Computed values

PBE0-D3(BJ)//ωB97X-D3(BJ) run on gas-phase dissociative ionization e⁻ + SiF2(NEtMe) → SiF(NEtMe)⁺ + F + 2 e⁻ (remark: not checked against measurements) finished: minimum energy thermochemically required for the reaction at 0 K = 13.04 eV
CCSD(T)//ωB97X-D3(BJ) run on gas-phase dissociative ionization e⁻ + NEt2 → CH3CH2NCH2 + CH3⁺ + 2 e⁻, parent molecule: diethylaminyl radical (remark: not checked against measurements) finished: minimum energy thermochemically required for the reaction at 0 K = 10.75 eV